v2-sregTM run on CrSn2O6 (P4_2/mnm) finished: largest spin moment on one atom = 1.944 μB, median energy of the optical transitions = 4.796 eV
DFT-r2SCAN run on Li2TaNbO6 (Imm2) finished: calculated smallest direct gap = 3.098 eV